| Formula | Case | Theory | Remark | Result |
|---|---|---|---|---|
| O vacancy decorated with 2 H atoms near the amorphous La₂O₃/amorphous SiO₂ interface | within non-crystalline La₂O₃, 0.5 Å from interface no. 1 | HISS | one site in one model; a metastable level in HSE06; its depth differs with its charge; the same calculation in HSE06 missed its lab check | Et − Ev (+1/0), a-La₂O₃ 2.78 eV |
| a-La₂O₃/a-HfO₂ interface with a nearby oxygen vacancy | a-HfO₂ side, 0.4 Å from interface 2, local coordination 3 Hf + 1 La | HISS | one site in one model; the glass itself may hold the carrier; the same calculation in HSE06 missed its lab check | Et − Ev (0/-1), a-La₂O₃ 4.75 eV |